Calculated properties

| Crystal | Space group | Method | Calculated E_gap [eV] |
|---|---|---|---|
| Ta4WZrC6 (tantalum tungsten zirconium carbide) | P3m1 | DFT (PBE) | 0.0 |